Calculations on a single Si atom interacting with a perfect free-standing graphene monolayer with HSE06-D3(BJ) on r²SCAN+rVV10 geometries (remark: r2SCAN+rVV10 missed the one such barrier measured; bonds of the sheet break open; partly strain, at r2SCAN+rVV10's lattice constant) yield an energy at the permeation saddle point (free-atom limit taken as zero) of 6.45 eV.